1. nabimusaite (KCa12Si4O18(SO4)2F): r2SCAN phonon free energy F_ph(50 K) 77 meV per atom, phonon free energy F_ph(100 K) 75 meV per atom, phonon free energy F_ph(200 K) 67 meV per atom, phonon free energy F_ph(298 K) 51 meV per atom, phonon free energy F_ph(600 K) -31 meV per atom, phonon free energy F_ph(1000 K) -194 meV per atom
2. rhombohedral ZrNb(PO4)3 [R3c]: r2SCAN maximum piezoelectric energy-harvesting figure of merit (FOM) 0.17 GPa
3. tetragonal SrMgGe [P4/nmm], absolute temperature 300 K: r2SCAN cubic-to-harmonic force ratio in percent at classical thermal displacements 17, percentage share of four-phonon interactions in the scattering of heat-conducting phonons 9, percentage of lattice thermal conductivity from wave-like tunnelling 2
4. monoclinic Sr2SiSe2S2 [P21/m], electron carriers: HSE06 with spin–orbit coupling thermopower at 600 K for a doping level of 1e+18 cm⁻³ -570 μV/K, thermopower at 600 K for a doping level of 1e+19 cm⁻³ -373 μV/K, thermopower at 600 K for a doping level of 1e+20 cm⁻³ -190 μV/K, thermopower at 600 K for a doping level of 1e+21 cm⁻³ -72 μV/K